With r2SCAN on HSE06 geometries, we obtain for P at the Si position paired with P at the Si position in alpha-quartz silicon dioxide in P3221 (charge +1, spin 1/2, about C1 symmetry, nucleus: O with 1 P at 1.56 Å and 1 Si at 1.65 Å, 1.56 Å from the atom with the most spin) (remark: this charge is never the stable one; in a test radical the isotropic part was over 25% off the all-electron value) a ¹⁷O Fermi contact term of -31.3 MHz and an electron–nuclear dipolar coupling constant T for ¹⁷O (A∥ = A_iso + 2T) of -7.47 MHz.
With r2SCAN on HSE06 geometries, we obtain for C at the O position in hafnium dioxide (HfO2) in Pca21 (charge +3, spin 1/2, on the O site with 4 Hf at a mean 2.18 Å, about C1 symmetry, nucleus: O with 1 C at 1.39 Å and 3 Hf at 2.18 to 2.32 Å, 1.39 Å from the atom with the most spin) (remark: the electron may be partly the host's own; in a test radical the isotropic part was over 25% off the all-electron value) a ¹⁷O Fermi contact term of -20.5 MHz and an electron–nuclear dipolar coupling constant T for ¹⁷O (A∥ = A_iso + 2T) of -13.9 MHz.